Simulation summary

[HSE06+D3(BJ)] S2Se2TiW (#164), -0.5% biaxial strain in the (0001) plane: DOS within ~0.4 eV of EF = 0.139 states/eV per atom, strain energy = 0.759 meV/atom, average in-plane stress (tensile positive) = -1.324 GPa
[AM05] C2N2Ti5W3 (#5): DOS within ~0.4 eV of EF = 0.601 states/eV per atom
[HSE06] UAsSb (P4/nmm): DOS within ~0.4 eV of EF = 0.281 states/eV per atom, maximum spin magnetic moment on a single atom = 1.931 μ_B
[PBEsol] Pd2Si2U (#139), +2.4% biaxial strain in the (001) plane: DOS within ~0.4 eV of EF = 1.574 states/eV per atom, strain energy = 11.52 meV/atom, average in-plane stress (tensile positive) = 4.090 GPa